Computed values

Crystal; Space group; Case; Method; Remark; Result; experiment
ordered Ga0.6In0.4Sb; R3m, #160; -; PBE; doubtful; electronic density of states near the Fermi level (within about 0.4 eV) 0.052 states/eV per atom; -
FeNiB2; Amm2, #38; neutral missing B atom (site 1 of 2), 24-site supercell; PBEsol; -; "electronic density of states near the Fermi level (within about 0.4 eV) 0.474 states/eV per atom; electron spin polarization in an energy window around EF -10.12 %; total magnetic moment per cell 4.006 μB; largest single-site spin moment (m_max) 0.715 μB"; -
Ag4Al; R-3m; -; PBEsol; -; electronic density of states near the Fermi level (within about 0.4 eV) 0.284 states/eV per atom; -
ordered W0.5Mo0.5N; P3m1, #156; -; PBE; doubtful: the average over energy may be far from the value at the Fermi level itself, and can even change the other way; electronic density of states near the Fermi level (within about 0.4 eV) 0.673 states/eV per atom; -
V2AlC MAX phase; -; Pb incorporated on the Al sublattice, substitution level 1/8; PBE; -; electronic density of states near the Fermi level (within about 0.4 eV) 0.613 states/eV per atom; -
delta-Pd2Al3; -; -; r2SCAN; -; electronic density of states near the Fermi level (within about 0.4 eV) 0.227 states/eV per atom; -
NbSnPtSe5S; -; sheet; optB88-vdW; doubtful; electronic density of states near the Fermi level (within about 0.4 eV) 0.336 states/eV per atom; -
ordered Sn0.2Ge0.8; C2/m, #12; neutral Sn-on-Ge antisite defect (site 2 of 4), 30-site supercell; r²SCAN+D3(BJ)-ATM; -; electronic density of states near the Fermi level (within about 0.4 eV) 0.032 states/eV per atom; -
ordered W0.75Mo0.25Si2; P2/m, #10; neutral missing Si atom (site 1 of 4), 24-site supercell; PBEsol; -; electronic density of states near the Fermi level (within about 0.4 eV) 0.364 states/eV per atom; -
Zr6NiTe2; P-62m, #189; -; r2SCAN; -; electronic density of states near the Fermi level (within about 0.4 eV) 0.634 states/eV per atom; -
Nb3As3I2Br; Cm, #8; -; r2SCAN; -; electronic density of states near the Fermi level (within about 0.4 eV) 0.529 states/eV per atom; -
LuThAl6; P-6m2; neutral C interstitial, 24-atom cell; PBEsol; -; electronic density of states near the Fermi level (within about 0.4 eV) 0.432 states/eV per atom; -
Pt3PdSi4; Pm, #6; -; r2SCAN; -; electronic density of states near the Fermi level (within about 0.4 eV) 0.226 states/eV per atom; -
HfTiSe2Te2; P3m1, #156; -; r²SCAN+rVV10; -; electronic density of states near the Fermi level (within about 0.4 eV) 0.246 states/eV per atom; -
WVS4; P-6m2, #187; -; PBE; -; "electronic density of states near the Fermi level (within about 0.4 eV) 0.302 states/eV per atom; electron spin polarization in an energy window around EF -18.67 %; largest single-site spin moment (m_max) 0.633 μB"; -
TaW3N4; C2, #5; neutral missing W atom (site 1 of 3), 24-site supercell; LAK; -; electronic density of states near the Fermi level (within about 0.4 eV) 0.269 states/eV per atom; -
Mg2AgAu; P4/mmm, #123; -; WC; -; electronic density of states near the Fermi level (within about 0.4 eV) 0.287 states/eV per atom; -
Ti2VS4Se2; P3m1; -; PBE+D3(BJ); -; "electronic density of states near the Fermi level (within about 0.4 eV) 0.410 states/eV per atom; electron spin polarization in an energy window around EF 29.56 %; largest single-site spin moment (m_max) 0.905 μB"; -
Ag; -; -; PBEsol; -; "electronic density of states near the Fermi level (within about 0.4 eV) 0.278 states/eV per atom; Hill shear modulus 35.61 GPa; Young's modulus E in the Hill approximation 97.21 GPa; stiffness matrix element C11 145.1 GPa; stiffness matrix element C12 107.2 GPa; stiffness matrix element C44 54.29 GPa"; shear modulus 28 GPa (approximate), Young's modulus 75 GPa (annealed), C11 120 GPa (fcc, single crystal, 298 K), C12 89.7 GPa (single crystal, 293 K, isothermal), C44 46.1 GPa (single crystal)
Ti2NbN3; I4/mmm, #139; -; PBEsol; -; electronic density of states near the Fermi level (within about 0.4 eV) 0.432 states/eV per atom; -
Ti2InC; P63/mmc, #194; Mg incorporated on the In sublattice, substitution level 1/8; PBEsol; -; electronic density of states near the Fermi level (within about 0.4 eV) 0.422 states/eV per atom; -
C15b ZrNi5; -; -; PBEsol; doubtful; "electronic density of states near the Fermi level (within about 0.4 eV) 1.091 states/eV per atom; electron spin polarization in an energy window around EF -14.79 %"; -
MnP-type PtSi; -; neutral Si-on-Pt antisite defect, 32-site supercell; PBEsol; -; electronic density of states near the Fermi level (within about 0.4 eV) 0.287 states/eV per atom; -
Sb; Fm-3m; -; r2SCAN; -; electronic density of states near the Fermi level (within about 0.4 eV) 0.704 states/eV per atom; -